Calculated properties

formula & space group & system & functional & ballistic conductance per area (across the (0001) plane) [×10¹⁵ S/m²] & ballistic conductance per area (across the (10-10) plane) [×10¹⁵ S/m²] & ballistic conductance per area (across the (11-20) plane) [×10¹⁵ S/m²] & ballistic conductance per area (across the (10-11) plane) [×10¹⁵ S/m²] \\
\hline
Mg3Sn & P63/mmc & r2SCAN structure & PBEsol & 0.756 & 0.660 & 0.670 & 0.721 \\